Calculated properties

We ran PBEsol ΔSCF on r²SCAN+rVV10 geometries on a surface Mo atom (bonded to H and 10 Mo, and to Si of the adsorbate; level with the adsorbate-free surface's top heavy atom; one of 3 alike) beside intact adsorbed SiH3Cl on clean (110) surface of molybdenum (at a coverage of 0.89/nm²) (remark: its lab check passed, but had no case like this; at best metastable, as a reacted form is lower) and found that its Mo 3d5/2 BE (vs. E<sub>F</sub>, one-point calibration to experiment) is 227.64 eV and its Mo 3d5/2 core-level shift with respect to the substrate line is -0.26 eV.